Simulation summary

Pm-3m RuAl(110) on Fm-3m NaCl(100), fit 2 was studied in r²SCAN+rVV10 (remark: this method failed a lab check: work of separation), where its work of separation (WoS) equals 0.440 J m⁻².
GaSe(0001) [P-6m2] on top of Bi2O2Se(101) [I4/mmm] was studied in r²SCAN+rVV10, where its work of separation (WoS) equals 0.266 J m⁻², its shortest nearest-neighbour distance across the interface equals 3.37 Å and its interface dipole Δ equals -0.00366 eV.
CuGaSe2(101) [I-42d] on top of Li2O(111) [Fm-3m] was studied in r²SCAN+rVV10, where its work of separation (WoS) equals 0.384 J m⁻², its shortest nearest-neighbour distance across the interface equals 1.92 Å and its interface dipole Δ equals 2.07 eV.
AlN(0001)A [P6_3mc] on top of MnPS3(001) [C2/m], coincidence cell 2 was studied in r²SCAN+rVV10, where its work of separation (WoS) equals 0.979 J m⁻², its shortest nearest-neighbour distance across the interface equals 1.62 Å and its interface dipole Δ equals 0.705 eV.